DFT results

We ran DFT-PBEsol on a (10-10) film of Zr6VGa2 (about 13 Å thick (on the ordered crystal's own axes), with Sn for the outermost Ga) and found that its mean distance to the nearest neighbour is 2.775 Å, its height between the outermost atoms is 11.39 Å and its distance from a replaced site to the nearest atom of the rest of the film is 2.897 Å.
We ran DFT (r2SCAN) on monoclinic Sc<sub>3</sub>SiTe<sub>2</sub>(010) surface (C2/m) (6.0 Å film) and found that its mean distance to the nearest neighbour is 2.775 Å, its distance between the film's outermost nuclei is 4.244 Å and its shortest distance between two atoms is 2.659 Å.
We ran DFT-PBEsol on a (100) surface slab of Sc<sub>4</sub>GeS<sub>3</sub> (about 8 Å thick, with Ce for the outermost Sc) and found that its mean distance to the nearest neighbour is 2.620 Å, its height between the outermost atoms is 7.593 Å and its distance from a replaced site to the nearest atom of the rest of the film is 2.613 Å.
We ran DFT (r2SCAN) on hexagonal Mg<sub>4</sub>IrPdIn<sub>2</sub>(11-20) surface (P-6m2) (4.6 Å film) and found that its mean distance to the nearest neighbour is 2.701 Å, its distance between the film's outermost nuclei is 3.224 Å and its shortest distance between two atoms is 2.651 Å.
We ran DFT (r2SCAN) on the (001) surface of IrIn2O6 (P42/mnm) (9.8 Å film) and found that its mean distance to the nearest neighbour is 1.963 Å, its distance between the film's outermost nuclei is 7.877 Å and its shortest distance between two atoms is 1.911 Å.
When the (100) surface of Ru2Co3 (C2/m) (7.2 Å film) is calculated with DFT (r2SCAN), the mean distance to the nearest neighbour is 2.479 Å, the distance between the film's outermost nuclei is 6.296 Å and the shortest distance between two atoms is 2.470 Å.
We ran DFT (r2SCAN) on hexagonal La<sub>3</sub>Pt<sub>2</sub>In<sub>3</sub>(10-10) surface (P-62m) (20.2 Å film) and found that its mean distance to the nearest neighbour is 3.015 Å, its distance between the film's outermost nuclei is 18.97 Å and its shortest distance between two atoms is 2.901 Å.
We ran DFT (r2SCAN) on the (001) surface of BaAg4As2 (P42/mnm) (10.7 Å film) and found that its mean distance to the nearest neighbour is 2.732 Å, its distance between the film's outermost nuclei is 9.124 Å and its shortest distance between two atoms is 2.578 Å.
We ran DFT (r2SCAN) on tetragonal Sc<sub>4</sub>FeCo<sub>3</sub>(100) surface (I4/mmm) (8.7 Å film) and found that its mean distance to the nearest neighbour is 2.628 Å, its distance between the film's outermost nuclei is 6.825 Å and its shortest distance between two atoms is 2.568 Å.
We ran DFT (r2SCAN) on monoclinic Ta<sub>2</sub>CoSi<sub>2</sub>(100) surface (C2/m) (4.2 Å film) and found that its mean distance to the nearest neighbour is 2.418 Å, its distance between the film's outermost nuclei is 3.773 Å and its shortest distance between two atoms is 2.181 Å.
We ran DFT (r2SCAN) on monoclinic Pt<sub>4</sub>CuSn(100) surface (C2/m) (4.4 Å film) and found that its mean distance to the nearest neighbour is 2.631 Å, its distance between the film's outermost nuclei is 2.983 Å and its shortest distance between two atoms is 2.593 Å.
We ran DFT-PBEsol on a (001) surface slab of Hf<sub>2</sub>Pd<sub>2</sub>Au (about 10 Å thick (on the ordered crystal's own axes), with Ag for the outermost Au) and found that its mean distance to the nearest neighbour is 2.696 Å, its height between the outermost atoms is 7.243 Å and its distance from a replaced site to the nearest atom of the rest of the film is 2.882 Å.
When orthorhombic Ba<sub>5</sub>Sb<sub>4</sub>(001) surface (Cmce) (4.5 Å film) is calculated with hybrid DFT (HSE06), the mean distance to the nearest neighbour is 3.284 Å, the distance between the film's outermost nuclei is 2.481 Å and the shortest distance between two atoms is 2.866 Å.
When tetragonal VCo<sub>2</sub>Ga<sub>3</sub>(110) surface (P4/mmm) (3.9 Å film) is calculated with DFT-PBEsol, the mean distance to the nearest neighbour is 2.440 Å, the distance between the film's outermost nuclei is 2.286 Å and the shortest distance between two atoms is 2.430 Å.
When a (100) surface slab of lanthanum cobalt oxyphosphide (LaCoPO) (about 10 Å thick, with Y for the outermost La) is calculated with DFT-PBEsol, the mean distance to the nearest neighbour is 2.171 Å, the height between the outermost atoms is 8.045 Å and the distance from a replaced site to the nearest atom of the rest of the film is 2.164 Å.
When tetragonal Ti<sub>5</sub>PdSb<sub>2</sub>(100) surface (I4/mcm) (10.4 Å film) is calculated with DFT (r2SCAN), the mean distance to the nearest neighbour is 2.684 Å, the distance between the film's outermost nuclei is 9.001 Å and the shortest distance between two atoms is 2.597 Å.